Calculated properties

formula; system; method; remark; result
diffusion of the Si self-interstitial along the (211) twin boundary in C11b WSi2; -; RPBE; not checked against measurements; migration barrier in the easiest direction minus the bulk's, plus the segregation energy -3.28 eV
pre-reactive complex for the protonolysis reaction NbF2I3 + HI → NbFI4 + HF in the gas phase; singlet; PBE0-D3(BJ)//ωB97X-D3(BJ); not checked against measurements; enthalpy minus the summed enthalpies of the isolated reactants, all at 298 K -11.3 kJ mol⁻¹